Computed values

| compound | system | functional | remark | CBM depth below vacuum [eV] |
|---|---|---|---|---|
| Ga2 S1 Se1 | neutral S monovacancy in a sheet, 36-atom cell | HSE | doubtful: the k-mesh, or the interpolation on it, may be too coarse | 4.63 |